Simulation summary

| compound | space group | system | functional | remark | result |
|---|---|---|---|---|---|
| MgRuIrSn | #216 | (110) facet, 6.7 Å film | HSE06 | - | theoretical electronic band gap 0.00 eV |
| NbAuAl | #194 | neutral missing gold atom, 36-atom cell, from the pure elements | vdW-DF-C09 | doubtful: it includes the strain energy of another functional's geometry | energy of formation 2.50 eV |
| VPdNi6 | #123 | - | r²SCAN | - | a-axis length 5.085 Å; c-axis lattice parameter 3.482 Å |
| MgCdZnSeS2 | #5 | - | PBEsol | - | polycrystalline longitudinal sound velocity 4.630 km/s; vt (polycrystal) 2.212 km/s; Debye temperature derived from elastic moduli 259.8 K |
| NiSnO3 | R-3 | - | PBEsol | - | max. atomic spin moment ms 1.549 μ_B |
| InAlS3 | #36 | freestanding sheet, 1 layer | r2SCAN+rVV10 | - | cleavage energy Ecl 0.26 J m-2 |
| Cd3Hg2STe4 | #1 | (010) facet, 4.5 Å film | HSE06 | - | theoretical electronic band gap 2.44 eV |
| BaFeSi3 | #107 | - | optB86b-vdW | - | N(E) within ~0.4 eV of EF 0.839 states/eV per atom |
| Ta4WMo5 | #123 | (110) facet, 6.8 Å film | HSE06 | - | theoretical electronic band gap 0.00 eV |
| Fe5WSi4 | - | (110) thin film, about 8 Å thick (on the ordered crystal's own axes), with Cr for the outermost Fe | r²SCAN | doubtful | electron work function 4.63 eV |
| Cu3SbTe3S | Cm | - | LDA | doubtful: it includes the strain energy of another functional's geometry | ΔE_mix vs. I-42m Cu3SbS4 and I-42m Cu3SbTe4 12.01 meV atom⁻¹ |
| Ca2Ti3O8 | #12 | (110) facet, 15.7 Å film | r2SCAN+D3(BJ) | - | theoretical smallest direct gap 3.232 eV |
| Al2Si2P3Br3 | #157 | freestanding sheet, 4 layers | sX-LDA | - | theoretical electronic band gap 2.36 eV |
| AgAu7CuSn2 | #8 | - | HSEsol | - | theoretical electronic band gap 0.00 eV |
| RhMn3Te8 | #166 | - | HSE06 | - | N(E) within ~0.4 eV of EF 0.333 states/eV per atom; spin polarization around the Fermi energy 44.62 %; max. atomic spin moment ms 3.958 μ_B |
| Cs2MnBr6 | #225 | (110) facet, 11.2 Å film | BLYP | doubtful: it includes the strain energy of another functional's geometry | specific surface energy 0.10 J m-2 |